Calculations on Pd4SeS3 (#2) with DFT (PBEsol) yield a formation energy of -0.40 eV per atom.
Calculations on a film, in (101) orientation, of BaMg (approximately 12 Å thick, with La on the outermost Ba sites) with DFT (PBEsol) yield a density of states within about 0.2 eV of the Fermi level of 1.225 states/eV per atom.